DFT results

SiH3SiH2SiH2* on N(CH3)2-precovered Si-terminated t-WSi2(112) (4.0 N(CH3)2 per nm²), 1.24 nm² cell; rev-vdW-DF2; net Bader charge on the adsorbate: -0.09 e; work function change on adsorption: 0.32 eV; highest harmonic wavenumber of the adsorbate: 2172 cm-1
HCO adsorbed on Ir(211) precovered with 12.8 F per nm², 1.09 nm² cell; rev-vdW-DF2 (remark: the layer rearranges into a higher form than its reference, and a lower one may exist); net Bader charge on the adsorbate: -0.02 e; work function change on adsorption: -0.61 eV; highest harmonic wavenumber of the adsorbate: 2950 cm-1
CH3CH(CH3)OH on EtCp-precovered Mo(110) (2.3 EtCp/nm²), 1.75 nm² cell; rev-vdW-DF2; net Bader charge on the adsorbate: -0.04 e; work function change on adsorption: -0.18 eV; highest harmonic wavenumber of the adsorbate: 3554 cm-1
Rh(C2H4)2(acac) adsorbed on Rh(111) precovered with 1.3 acac per nm², 1.57 nm² cell, acac: acetylacetonate; rev-vdW-DF2; net Bader charge on the adsorbate: -0.39 e; work function change on adsorption: -0.55 eV; highest harmonic wavenumber of the adsorbate: 3108 cm-1
CH3CHI on the Ru(0001) surface at a trimethylenemethane precoverage of 2.9 nm⁻², 1.02 nm² cell, tmm: trimethylenemethane; rev-vdW-DF2; net Bader charge on the adsorbate: -0.16 e; work function change on adsorption: -0.23 eV; highest harmonic wavenumber of the adsorbate: 3012 cm-1
InMe3 adsorbed on bare amorphous HfO2, coverage 0.84 per nm², intact; r2SCAN+rVV10 (remark: one small patch, and a learned potential made the glass; at best metastable, as a reacted form is lower in r2SCAN+rVV10); net Bader charge on the adsorbate: 0.08 e; vacuum level shift on adsorption: -0.39 eV
RuCl4 on Al-terminated RuAl(100) with 6.5 preadsorbed CH3 per nm², 1.07 nm² cell; rev-vdW-DF2 (remark: the layer rearranges into a higher form than its reference, and a lower one may exist); net Bader charge on the adsorbate: -2.29 e; work function change on adsorption: 0.65 eV; highest harmonic wavenumber of the adsorbate: 362 cm-1
Rh(CO) adsorbed on (110)-oriented, Al/Rh-terminated RhAl after prior adsorption of 4.9 AlCl per nm², 1.01 nm² cell; rev-vdW-DF2; net Bader charge on the adsorbate: -2.16 e; work function change on adsorption: 0.59 eV; highest harmonic wavenumber of the adsorbate: 2029 cm-1
H2 on the Al/Ir-terminated (110) surface of IrAl at an initial Cl coverage of 8.8 atoms nm⁻², 1.02 nm² cell; rev-vdW-DF2; net Bader charge on the adsorbate: 0.00 e; work function change on adsorption: -0.01 eV; highest harmonic wavenumber of the adsorbate: 4282 cm-1
atomic H adsorbate on the Si termination of TaSi2(10-12) after preadsorption of N to an areal density of 7.9 atoms/nm², 1.53 nm² cell; rev-vdW-DF2 (remark: the surface itself rearranges; the search may have missed a lower arrangement of the layer; may include a further rebuilding of the surface); net Bader charge on the adsorbate: -0.65 e; work function change on adsorption: -0.08 eV; highest harmonic wavenumber of the adsorbate: 2137 cm-1
SiH3SiH2 on O-precovered (13.4 O/nm²) Ru/Si-terminated CsCl-type RuSi(110), 0.97 nm² cell; rev-vdW-DF2 (remark: the surface itself rearranges; the layer rearranges into a higher form than its reference, and a lower one may exist; the layer has a lower arrangement that the search missed; may include a further rebuilding of the surface); net Bader charge on the adsorbate: 0.25 e; work function change on adsorption: 0.08 eV; highest harmonic wavenumber of the adsorbate: 2191 cm-1
adsorbed atomic N on Al-terminated NiAl(100); rev-vdW-DF2; net Bader charge on the adsorbate: -2.29 e; work function change on adsorption (one adsorbate per 1.0 nm²): -0.09 eV; highest harmonic wavenumber of the adsorbate: 411 cm-1